clean AlN(112̄0) slab, neutral Sb atom on N's site, cell area 1.07 nm²; r2SCAN+rVV10 (remark: includes a rearrangement of the surface; its k-points omit Γ, so the gap may be too wide); highest occupied level of the slab (with Sb in the fifth atomic layer, relative to vacuum): -4.80 eV; lowest unoccupied level of the slab (with Sb in the fifth atomic layer, relative to vacuum): -2.10 eV
(2×1)-reconstructed Si₀.₅Ge₀.₅(100) surface with each dimer atom terminated by one hydrogen atom, etch step (*Ge)(*Si)(*SiH)GeF + HF(g) → (*Ge)(*SiH)GeF2 + *SiH (HF breaking the Ge-Si back bond), initial d(Ge–F) = 1.77 Å, d(Ge–Si) = 2.40 and 2.46 Å, d(Ge–Ge) = 2.44 Å at the reacting Ge, cleaved bond 2.40 Å, cell area 1.22 nm²; r2SCAN+rVV10 (remark: its k-points omit Γ, so the gap may be too wide; one random arrangement of the alloy); highest occupied level of the slab (before the step, relative to vacuum): -5.38 eV; lowest unoccupied level of the slab (before the step, relative to vacuum): -3.73 eV